First-principles data

1. non-crystalline SiO2 carrying 4.1 Si-CH3 moieties per nm², etch step (*O)2Si(CH3)2 + HF(g) + NH3(g) → (*O)2SiF(CH3) + CH4(g) + NH3(g) (HF replacing CH3, with NH3 as the proton's relay), at the Si that starts bonded to O at 1.64, O at 1.65, C at 1.84 and C at 1.85 Å, whose 1.84 Å bond breaks, 1.45 nm² cell: HSE06-D3(BJ)//r2SCAN+rVV10 (remark: one patch of a glass that a learned potential made; one site of one small amorphous model) computed initial thin-slab band gap including surface states 6.96 eV, vacuum-aligned HOMO level of the starting slab -7.94 eV, E_LUMO − E_vac of the slab before reaction -0.98 eV
2. Si(111), with one H on each top Si atom, etch step H2O2(g) → H2O (near the surface, with no covalent bond to it) + O (on a further Si and a further H), with the surface's Si-H parted (the first reaction of H2O2 near the Si-Si back bond of (*Si)Si(OH)3; once the site has reacted with 2 H2O), 1.15 nm² cell: r2SCAN+rVV10 (remark: its k-points omit Γ, so the gap may be too wide) computed initial thin-slab band gap including surface states 1.50 eV, computed HOMO–LUMO gap of the thin slab at the transition state, including surface states 1.06 eV, computed gap between the highest occupied and lowest unoccupied levels of the thin slab with adsorbed products, including surface states 1.49 eV